Q: What does DFT (r2SCAN) give for the (20-21) surface of Zr8O2N (P-3m1)?
A: The work function is 3.5 eV.

Q: What does DFT (r2SCAN) give for the (11-1) surface of Ti8W2Ir (C2/m)?
A: The work function is 3.2 eV.

Task: estimate the DFT (r2SCAN) result for the (101) face of Al6PdMg (P4/mmm).
Answer: work function 4.0 eV

Q: What does DFT (r2SCAN) give for the (20-1) face of WGeAs (C2/m)?
A: The work function is 4.8 eV.

Task: estimate the DFT (r2SCAN) result for the (0001) surface of Sc2HfN2 (R-3m).
Answer: work function 4.5 eV

Q: What does r²SCAN+rVV10 give for the (001) face of Hf3ScS6 (C2/m)?
A: The work function is 2.8 eV.

Q: What does DFT (r2SCAN) give for the (110) surface of MnGe (P213)?
A: The work function is 4.7 eV.

Q: What does r²SCAN+rVV10 give for the (221) face of AuReTa6 (Pm-3)?
A: The work function is 4.0 eV.